First-principles data

Within DFT (PBEsol), the tetragonal Ru₂PtNiAl₄(1 1 0) surface (P4mm) (thickness t = 8.5 Å) is found to have an electron work function of 4.88 eV.
The neutral tin vacancy (V_Sn) in hexagonal Mg₃Ag₃Sn (P6₃/m) (supercell of 28 atoms) was studied in optB88-vdW, where its DOS near E_F (about ±0.4 eV) equals 0.334 states/eV per atom.
Within HSE06 hybrid DFT, the tetragonal NiAg₂Zn₅(1 0 0) surface (I4/mmm) (thickness t = 4.0 Å) is found to have a DOS near E_F (about ±0.2 eV) of 0.311 states/eV per atom.
Within r2SCAN meta-GGA, the monoclinic CoPd₂(0 0 1) surface (C2/m) (thickness t = 17.8 Å) is found to have an E_surf of 1.41 J m-2.
Within TASK, a germanium-on-boron substitution (Ge_B) in rhombohedral SrB₂PtO₆ (R3̄) (x_Ge = 12.5%) is found to have a total magnetic moment per cell of 1 μ_B and a maximum atom-resolved spin moment of 0.688 μ_B.
Within PBEsol0, monoclinic Rb₂AlInBi₂H₂ (Pm) is found to have a calculated energy gap of 1.17 eV.
Within r2SCAN meta-GGA, the (110) surface of Ti2NbIn (Fm-3m) (11.6 Å film) is found to have a nearest-neighbor distance averaged over all atoms of 2.772 Å, a vertical distance between the film's topmost and bottommost nuclei of 9.539 Å and a shortest interatomic distance d_min of 2.734 Å.
Within DFT (PBEsol), a neutral Zr-on-Bi antisite in Zr6FeBi2 (P31m) (27-atom cell) is found to have a DOS near E_F (about ±0.4 eV) of 1.039 states/eV per atom.
A neutral Se vacancy (site 2 of 3) in Pb7S4Se3 (Cm) (42-atom cell, from the pure elements) was studied in N12 (remark: doubtful: it includes the strain energy of another functional's geometry), where its E_form equals 2.10 eV.
The neutral silver vacancy (V_Ag) (12-fold site) in monoclinic ScAg₈Zn₄ (C2/m) (26-atom cell, μ_i = μ_i(pure element)) was studied in BLYP (remark: doubtful: it includes the strain energy of another functional's geometry), where its E_form equals -0.38 eV.
Mg2OS (Pmmn) was studied in r2SCAN meta-GGA, where its calculated widest DOS gap near the Fermi level E_F equals 3.949 eV and its calculated E_LUMO − E_HOMO equals 3.949 eV.
orthorhombic TaMoCo₅Al (Amm2) was studied in BEEF-vdW (remark: doubtful: the cells may be in different spin or electronic states, so their differences needn't come from the stated change), where its DOS near E_F (about ±0.4 eV) equals 0.875 states/eV per atom.